We ran r²SCAN on the 90° partial dislocation of Shockley type in cubic Ge (Fd-3m, cubic) (Burgers vector 1/6⟨112⟩, line along ⟨110⟩, glide plane (111), core structure: glide set, with the double-period reconstruction, dipole array with cores 20 Å apart) (remark: not checked against measurements) and found that its core energy (core radius b) is 0.058 eV/Å, its line energy (core, elastic and stacking fault parts) is 0.482 eV/Å, its prelogarithmic elastic factor is 0.182 eV/Å and its excess volume per unit length is 0.9 Å³/Å.
When the S + Zr system (two neutral atoms in free space) (lowest electronic state found, relative to the separate atoms) is calculated with scalar-relativistic LDA (remark: not checked against measurements), the interaction energy (0.5 Å apart) is 1204.4 eV, the interaction energy (0.6 Å apart) is 684.7 eV, the interaction energy (0.7 Å apart) is 423.2 eV, the interaction energy (0.8 Å apart) is 272.9 eV, the interaction energy (0.9 Å apart) is 176.4 eV and the interaction energy (1 Å apart) is 112.8 eV.
We ran r²SCAN+rVV10 on the reaction PH2(tBu) → PH(tBu)* + H* (opening one of the surface's Si-O bonds; PH2(tBu) = (tert-butyl)phosphine) on dehydrated surface of amorphous SiO₂ bearing strained, exposed Si centers and 1.4 free OH groups per square nanometer (1.45 nm² cell) (remark: this method missed its lab check on barriers; one patch of a glass that a learned potential made; the slab has a lower form) and found that its activation barrier (from the adsorbed state) is 1.28 eV and its transition-state energy (relative to the separated reactants) is 0.00 eV.
We ran r²SCAN+rVV10 on a Si atom (bonded to 4 F, and to N of the surface) of intact adsorbed SiF4 on amorphous Si3N4 with 4.3 NH2 and 4.3 NH per nm² (coverage 0.86 per nm²) (remark: one small patch, and a learned potential made the glass; the surface is metastable, as it has a lower form; at best metastable, as a reacted form is lower) and found that its shortest bond length Si-F is 1.60 Å, its longest bond length Si-F is 1.62 Å, its bond length Si-N (to the surface) is 2.02 Å and its height above the adsorbate-free surface's top heavy atom is 0.3 Å.